Formula, Symmetry, Case, Functional, Remark, Result
KLu2CuS4, "Cmcm, no. 63", -, r²SCAN, -, crystal density 5.57 g cm⁻³; energy above the convex hull of competing phases -13 meV per atom; cohesive energy per atom 5.02 eV per atom
Mo2Tc2C3 (10-11) surface, "P-6m2, no. 187", -, r²SCAN, -, surface energy σ 3.31 J m-2
LaBiO, "P4/nmm, no. 129", compare: mixture, RPBE, -, RPBE equilibrium volume 25.85 Å^3/atom; RPBE formation energy -2.109 eV per atom
ZrTeO5, "C2/c, no. 15", -, r²SCAN, -, theoretical energy band gap 2.58 eV
Li6Mg5Ni14Cu4Bi16, "R-3m, no. 166", -, r²SCAN, -, crystal density 8.62 g cm⁻³; energy above the convex hull of competing phases 89 meV per atom; cohesive energy per atom 3.12 eV per atom; Fermi-level density of states 0.39 per eV per atom
Mg4FeO5, "Cm, no. 8", -, r2SCAN+U, -, net magnetization 0.27 μB/atom
HoScB4 (0001) surface, "P6/mmm, no. 191", -, r²SCAN, -, workfunction 3.21 eV
ZnSbO3F, "Pca21, no. 29", -, r2SCAN+rVV10, -, rigidity modulus 62 GPa; Young's modulus E 164 GPa
MgGa26N27, "F-43m, no. 216", -, r²SCAN, -, bulk modulus 192 GPa
TaMo2N, P4/nmm, -, r²SCAN, -, atomic volume 13.2 Å^3/atom
HgZn2BeTe4, "P-42m, no. 111", -, r²SCAN, -, bulk modulus 49 GPa
Mg3N6Te2, C2/m, -, r2SCAN+rVV10, -, atomic volume 11.4 Å^3/atom
Pt2BP7F24 (01-11) surface, "R3m, no. 160", -, r2SCAN+rVV10, -, surface energy σ 0.11 J m-2
Gd4Cr4SiO20, "I41/a, no. 88", -, HSE, -, theoretical energy band gap 3.33 eV
Mg3WO6, "Ia-3, no. 206", -, HSE, -, net magnetization 0.00 μB/atom
NiTi2S4, "P2/m, no. 10", -, r²SCAN, -, largest site-resolved magnetic moment 0.96 Bohr magnetons; saturation magnetisation μ_0M_s 0.03 T; absolute DOS spin polarization at E_F 49 %
Hf2N2Po, "P42/nmc, no. 137", -, HSE, -, theoretical energy band gap 1.25 eV
TmLu3Al8, "P3m1, no. 156", -, r²SCAN, -, bulk modulus 90 GPa
TlMg3In5Te12, "I-4, no. 82", -, r2SCAN+rVV10, -, atomic volume 35.3 Å^3/atom
tetragonal perovskite TiSnO3, "P4mm, no. 99", -, r²SCAN, -, crystal density 5.37 g cm⁻³; cohesive energy per atom 5.76 eV per atom
CdTa2F12, P-1, -, r2SCAN+rVV10, -, crystal density 5.54 g cm⁻³; energy above the convex hull of competing phases -17 meV per atom; cohesive energy per atom 5.19 eV per atom
AgCuZnSiS4, "I-4, no. 82", -, r2SCAN+rVV10, -, rigidity modulus 27 GPa; Young's modulus E 73 GPa
Lu7SnW11SbO48, "P1, no. 1", -, r²SCAN, -, crystal density 5.27 g cm⁻³; energy above the convex hull of competing phases 34 meV per atom; cohesive energy per atom 6.50 eV per atom
BaAg5, P6/mmm, "(10-11) surface, sites: 2", "RPA, on RPBE's structures", relaxed again to a volume 9% larger than its try's, ΔE_ads of CO at the RPA level -0.09 eV
rutile SnO2, -, -, "an optimally tuned hybrid (PBE-based, with a spin-orbit correction)", -, theoretical E_g^dir − E_g (optimally tuned hybrid) 0.00 eV
KSr3Ir2Ta2O12, "P42/n, no. 86", -, r²SCAN, -, "largest site-resolved magnetic moment 0.23 Bohr magnetons; saturation magnetisation μ_0M_s 0.05 T; absolute DOS spin polarization at E_F 75 %; lowest energy among non-FM spin configurations, referenced to FM 7 meV per magnetic atom"
Ba35ZnO36, Cm, -, r2SCAN0, -, theoretical energy band gap 4.90 eV
antiperovskite Li3SeF, -, -, r²SCAN, -, crystal density 3.17 g cm⁻³; energy above the convex hull of competing phases 62 meV per atom; cohesive energy per atom 3.69 eV per atom
ordered CsIn0.5Ga0.5F3, "Fm-3m, no. 225", -, r²SCAN, -, formation enthalpy -2.79 eV per atom
Al2O2(CN2), "Cmc21, no. 36", (010) surface, r2SCAN+rVV10, -, surface energy σ 0.94 J m-2
(NH4)6Rb3Mg7Ru2F27, "R-3, no. 148", -, HSE, -, theoretical smallest direct gap 4.17 eV; theoretical band-gap energy (incl. SOC) 4.03 eV; crystal density 3.34 g cm⁻³; energy above the convex hull of competing phases 58 meV per atom
Ge40Sb7, P31m, -, r2SCAN+rVV10, -, rigidity modulus 36 GPa; Young's modulus E 91 GPa